monoclinic MgZnBr4 (space group C2/m, no. 12), two-dimensional (2D) nanosheet, 1L nanosheet
functional: PBE+D3(BJ)
mean distance to the nearest neighbour: 2.644 Å
height between the outermost atoms: 3.034 Å
lattice constant a: 3.778 Å
lattice constant b: 6.548 Å

triclinic Sb6Se4Te5 (space group P1, no. 1), neutral Te(Se) (site 2 of 4), 30-atom supercell
functional: PBE+D3(BJ)
mean outward shift of the defect site's first shell of neighbours: 0.093 Å
largest shift of a host atom: 0.136 Å